Simulation summary

Rb2AgCoCl6 (rubidium silver cobalt chloride) (space group Fm-3m), O_Cl center, 1 out of 24; DFT-r2SCAN (remark: doubtful: the run may have ended in a false, metastable or unconverged electronic or spin state); total spin moment m_s of the cell 9 Bohr magnetons; highest spin moment of any atom 2.296 Bohr magnetons
Ce2GdMn6Si6 (cerium gadolinium manganese silicide) (space group Fmmm); SevenNet-0 (machine-learned potential); Hill shear modulus 45.07 GPa; aggregate Young's modulus Y (VRH) 120.7 GPa; highest Γ-point phonon frequency of the simulation cell 377.4 cm-1; ΔH_mix relative to GdMn2Si2 (I4/mmm) and CeMn2Si2 (I4/mmm) 1.696 meV atom⁻¹; Poisson's ratio (Voigt–Reuss–Hill average) 0.339; polycrystalline longitudinal sound velocity 5.358 km/s
Fe-Co-Ni-Pt compound Fe2CoNiPt2 (space group Amm2); GAM (remark: doubtful: it includes the strain energy of another functional's geometry); ΔH_mix relative to FeCoPt (P63/mmc) and FeNiPt (P63/mmc) -1.554 meV atom⁻¹
Ba2Pd6CuP (barium palladium copper phosphide) (space group R-3m), Ag_Cu center, 1 out of 4; DFT-HSE06; ΔE_sub 0.60 eV
Mn-Ga-Al compound Mn3Ga2Al2, film, in (100) orientation,, film thickness ~8 Å, plane indexed on the ordered lattice, Sn replacing the outermost Al atoms; DFT-PBEsol; mean NN distance 2.538 Å; thickness t measured between outermost atomic centres 7.239 Å; distance from a substituted site to the nearest host atom in the film 2.717 Å
Rh2MoO6 (space group P42/mnm), (001) surface, 9.0 Å film; DFT (LDA); electronic DOS in a window of about ±0.2 eV centered on the Fermi energy 0.609 states/eV per atom
Ba5LaO6 (barium lanthanum oxide) (space group C2/m), V_Ba[0] center (site 2 of 3), 36 atoms per supercell; BEEF-vdW; electronic DOS in a window of about ±0.4 eV centered on the Fermi energy 0.130 states/eV per atom
Lu-Au compound LuAu4 (space group I4/m), (101) surface plane, film thickness 10.5 Å; BEEF-vdW (remark: doubtful: it includes the strain energy of another functional's geometry); specific surface energy 1.10 J m-2
AsTeS2 (space group P1), Ge_As center (site 1 of 2), 1 out of 8; DFT-PBEsol; computed largest energy gap near the Fermi level 0.313 eV; computed HOMO-LUMO gap 0.000 eV
In2GaP2As (space group Cm), (010) surface plane, film thickness 4.1 Å; DFT-HSE06; mean NN distance 2.392 Å; geometric slab thickness excluding atomic radii 2.733 Å; shortest nearest-neighbor distance 2.291 Å
La6Bi3SbTe2 (space group C2/m); r2SCAN+D3(BJ); electronic DOS in a window of about ±0.4 eV centered on the Fermi energy 0.399 states/eV per atom
TaMoS3Se (space group Cm), sheet, 1 layer; rVV10; electronic DOS in a window of about ±0.2 eV centered on the Fermi energy 0.575 states/eV per atom
V-Mo compound VMo5 (space group Cmmm); DFT-r2SCAN; average volume per atom 15.3 A^3/atom
Ru2CuAl3 (space group P4/nmm), (100) surface, 6.3 Å film; DFT-HSE06; electron work function 4.85 eV
Ca-Ni-Al compound CaNi4Al8 (space group C2/m), V_Al[0] center (10-fold site), 26 atoms per supercell; DFT-r2SCAN; electronic DOS in a window of about ±0.4 eV centered on the Fermi energy 0.403 states/eV per atom
melilite-type Ba2CuGe2O7, (100) surface plane, film thickness 8.5 Å; r2SCAN+rVV10; VBM depth below vacuum 4.11 eV
Ta-W-Al compound Ta6W5Al (space group C2/m), Zr_W center (site 3 of 3), 1 out of 10; DFT-PBEsol; electronic DOS in a window of about ±0.4 eV centered on the Fermi energy 0.730 states/eV per atom
Hf-Ru-Ir compound Hf3Ru2Ir (space group P4/mmm), V_Ru[0] center, 24 atoms per supercell; DFT-r2SCAN; electronic DOS in a window of about ±0.4 eV centered on the Fermi energy 0.415 states/eV per atom
ordered Cs0.5Rb0.5CaBi (space group P4mm); DFT-HSE06; Hill shear modulus 8.91 GPa; aggregate Young's modulus Y (VRH) 22.68 GPa; elastic stiffness constant C11 35.47 GPa; elastic stiffness constant C12 4.57 GPa; elastic stiffness constant C13 11.11 GPa; elastic stiffness constant C33 25.07 GPa
PbCGe2Si6 (space group Cm); DFT (LDA) (remark: doubtful: it includes the strain energy of another functional's geometry); ΔH_mix relative to CGeSi3 (Imm2) and PbGeSi3 (Imm2) 67.48 meV atom⁻¹
γ-Ba4Ta2O9 (space group P6_3/m), Sn_Ta center, 1 out of 4; WC; total spin moment m_s of the cell 0.994 Bohr magnetons; highest spin moment of any atom 0.176 Bohr magnetons
Mg-Au-Sn compound Mg4AuSn (space group R-3m), Mn_Mg center (10-fold site), 1 out of 16; DFT-PBEsol; electronic DOS in a window of about ±0.4 eV centered on the Fermi energy 0.410 states/eV per atom; spin polarisation of the electronic states near the Fermi level -9.99 %; highest spin moment of any atom 4.042 Bohr magnetons
Ta-Nb-W compound TaNb2W13 (space group Amm2); DFT-r2SCAN; ρ_calc 17.57 g/cm³; mean NN distance 2.751 Å; unit cell dimension a 6.381 Å; length of lattice vector b 9.034 Å; c lattice constant 9.037 Å; mean nearest-neighbour (NN) distance of tantalum for a coordination number of 8 2.779 Å
Cd3Hg3S2Te4 (space group Pm), Cu_i[0] center, pure-element reservoirs, 24-atom supercell; r2SCAN+rVV10; defect formation energy 1.10 eV
Co-Ag-Cu compound CoAgCu5 (space group R3m); MACE-MPA-0 (machine-learned potential); Hill shear modulus 45.87 GPa; aggregate Young's modulus Y (VRH) 122.8 GPa; elastic stiffness constant C11 216.3 GPa; elastic stiffness constant C12 104.4 GPa; elastic stiffness constant C13 73.19 GPa; elastic stiffness constant C33 210.9 GPa
CaCu2As2 (calcium copper arsenide) (space group Cmme), Ag_Cu center (5-fold site), 1 out of 12; HSE12; electronic DOS in a window of about ±0.4 eV centered on the Fermi energy 0.179 states/eV per atom
BaN6 (barium nitride) (space group P2_1/m), (010) surface plane, film thickness 10.8 Å; MS1 (remark: doubtful: it includes the strain energy of another functional's geometry); specific surface energy 0.29 J m-2
Mo-Co-Pt compound MoCo4Pt (space group F-43m), Mo_Pt[0] center, 24 atoms per supercell; DFT-r2SCAN; mean outward NN displacement Δr around the defect 0.007 Å; largest displacement magnitude among host-lattice atoms 0.011 Å
Rh-Cu compound Rh3Cu7 (space group C2/m), (110) surface plane, film thickness 3.5 Å; DFT-HSE06 (remark: doubtful: it includes the strain energy of another functional's geometry); specific surface energy 1.79 J m-2
Fe-Pt-Ni compound Fe2Pt2Ni5, film, in (100) orientation,, film thickness ~12 Å, plane indexed on the ordered lattice, Mn replacing the outermost Ni atoms; DFT-PBEsol; mean NN distance 2.475 Å; thickness t measured between outermost atomic centres 10.52 Å; distance from a substituted site to the nearest host atom in the film 2.482 Å
pyrite-type SnO2 (space group Pa-3), Ir_Sn center, 1 out of 8; vdW-DF2; ΔE_sub 2.60 eV
Zn2SiF8 (space group C2/m), (100) surface plane, film thickness 8.7 Å; vdW-DF-cx (remark: doubtful: it includes the strain energy of another functional's geometry); specific surface energy 0.62 J m-2